VNiIrPt (Pmmm, #47); r²SCAN; lowest zone-centre optic mode frequency (negative when imaginary): 99.72 cm⁻¹
alpha-Ti, under uniaxial strain of -1% in the [11-20] direction; LDA; lowest zone-centre optic mode frequency (negative when imaginary): 98.36 cm⁻¹
ScIrRhGa (F-43m, #216); HSE06; lowest zone-centre optic mode frequency (negative when imaginary): 168.1 cm⁻¹
Tl4As3Bi (Amm2); PBEsol; lowest zone-centre optic mode frequency (negative when imaginary): 10.45 cm⁻¹